Simulation summary

compound & space group & case & method & remark & result & lab value \\
\hline
Zn2NiSc3 & P4/mmm & - & optB88-vdW & - & density of states within about 0.2 eV of the Fermi level 0.799 states/eV per atom & - \\
IrCoTa2Zr2Si4 & C222 & - & MACE-MPA-0 (machine-learned potential) & - & volume 16 Å³ per atom & - \\
D03 Ta3W & Fm-3m & - & HSE06 & - & lowest optical phonon at the zone centre (negative if imaginary) 145.8 cm⁻¹ & - \\
AgPd5Te & P4/mmm & - & PET-OMat-S (machine-learned potential) & - & bulk modulus 126 GPa & - \\
ScNb4Cu & P4/mmm & on the lattice of ScZr4Cu & HSE03 & - & calculated band gap 0.0 eV & - \\
Pd3Hf5 & P4/mmm & on the lattice of Hf5Ni3 & PBEsol & - & density of states within about 0.2 eV of the Fermi level 0.714 states/eV per atom & - \\
Al3In2PAs4 & I-4m2 & +1.2% shear strain between [001] and [100] & HSE06 & - & calculated band gap 1.8 eV & - \\
SrNa2GeCl6 & R3 & on the lattice of Ag2SrGeCl6 & evGW0@PBEsol & - & calculated smallest direct gap 6.245 eV & - \\
MoHfN & P4/nmm & - & PBEsol & - & elastic constant C33 503.5 GPa; elastic constant C44 123.5 GPa; Poisson's ratio (Hill average) 0.260; longitudinal speed of sound in a polycrystal 6.234 km/s; transverse speed of sound in a polycrystal 3.551 km/s; elastic Debye temperature 500.9 K & - \\
BaLiSF & P4/nmm & - & r2SCAN & - & formation energy -2.8 eV per atom & - \\
BiMn3I3 & Pm & - & r2SCAN & not the ground state; doubtful: it relaxed to a cell whose proportions differ from the given one's by over 8% & volume 39 Å³ per atom & - \\
ZrVAg & P4/nmm & at 2.5 GPa & WC & - & density of states within about 0.2 eV of the Fermi level 0.815 states/eV per atom & - \\
SrYCd4 & I-4m2 & on the lattice of SrYGa4 & PBEsol & - & lowest optical phonon at the zone centre (negative if imaginary) -56.37 cm⁻¹ & - \\
Mo2Nb2Se5Te3 & P3m1 & - & optB88-vdW & - & magnetic moment 0.1 μB per atom & - \\
RbPN2 & Fd-3m & - & r2SCAN & - & calculated smallest direct gap 3.550 eV & - \\
Cu2LuLaO2Te2 & P4mm & - & PBEsol+U & - & volume 19 Å³ per atom & - \\
TlAlK2Te4 & I-42m & - & PET-OMAD-S+D3(BJ) (machine-learned potential) & - & shear modulus (Hill average) 15.15 GPa; Young's modulus (Hill average) 37.82 GPa; highest zone-centre vibration of the computed cell 290.6 cm⁻¹; energy of mixing from KTlTe2 and KAlTe2 in the I4/mcm structure 8.579 meV/atom; Poisson's ratio (Hill average) 0.248; longitudinal speed of sound in a polycrystal 2.821 km/s & - \\
Cu4ScY3 & P4/mmm & - & PBEsol & - & bulk modulus 82 GPa & - \\
KIO3 & P63 & - & HISS & - & calculated band gap 6.6 eV & KIO3 (P1): optical gap = 4.02 eV (single crystal, 298 K, optical absorption edge) \\
Be3HgS2Se2 & Pmm2 & -1.6% biaxial strain in the (001) plane & GW (G0W0 from PBE) & - & calculated smallest direct gap 2.420 eV & - \\
ScCsFr2F6 & I4/m & - & r2SCAN & - & density 5.428 g/cm³; mean distance to the nearest neighbour 2.333 Å; lattice constant a 6.782 Å; lattice constant c 9.815 Å; mean distance from Fr to its 6 nearest neighbours 3.232 Å; mean distance from Cs to its 6 nearest neighbours 2.875 Å & - \\
NaKCsAs & P-3m1 & - & MACE-MPA-0 (machine-learned potential) & - & volume 38 Å³ per atom & - \\
AlIn2AsSb2 & Imm2 & - & HSE06 & - & volume 31 Å³ per atom & - \\
GaIn3AsPSb2 & Cm & -0.5% biaxial strain in the (001) plane & PET-OMAD-S (machine-learned potential) & - & volume 29 Å³ per atom & - \\
Hg4MgS4Se & R3m & +1.6% biaxial strain in the (0001) plane & r2SCAN+D3(BJ) & - & calculated band gap 0.2 eV & - \\
Zn2AuCaSi & I4mm & - & r2SCAN+SOC & - & formation energy -0.5 eV per atom & - \\
Pd2NiNb3Ti6 & Cmmm & +1.12% shear strain between [100] and [001] & r2SCAN & - & density of states within about 0.4 eV of the Fermi level 0.991 states/eV per atom; energy relative to the unstrained cell 0.397 meV/atom; shear stress 0.705 GPa & - \\
TiSrBaTe4 & P21/m & - & r2SCAN & - & volume 38 Å³ per atom & - \\
Mg2Ge2AsP3 & C2 & - & PBEsol & doubtful & mean electronic relative permittivity 10.24; long-wavelength refractive index (mean over directions) 3.201 & - \\
GaNaSiO4 & I-4 & - & PET-OMAD-S (machine-learned potential) & - & elastic constant C44 34.43 GPa; Poisson's ratio (Hill average) 0.283; longitudinal speed of sound in a polycrystal 5.129 km/s; transverse speed of sound in a polycrystal 2.822 km/s; elastic Debye temperature 392.2 K & - \\
In2GaB6 & R-3m & - & SG4 & - & lowest optical phonon at the zone centre (negative if imaginary) 33.86 cm⁻¹ & - \\
Au3AgTa4Zr4 & I4mm & - & PBEsol & - & density of states within about 0.4 eV of the Fermi level 0.811 states/eV per atom & - \\